DFT results

rev-vdW-DF2 predicts that the reaction Ru(dmbd)(CO)* → Ru(CO)* + dmbd* on Ru(0001) (dmbd: 2,3-dimethylbutadiene) (remark: this method puts whole depositions too far uphill) has a ΔrE for separately adsorbed species of 0.01 eV. RPBE//r2SCAN+rVV10 predicts that the reaction SiMe3(NHSiMe3) → SiMe3* + NHSiMe3* (SiMe3(NHSiMe3) = hexamethyldisilazane) on clean (110) facet of Mo (lateral cell area: 1.12 nm²) (remark: not checked against measurements) has a reaction energy to the adsorbed products, relative to the separated reactants of -0.07 eV.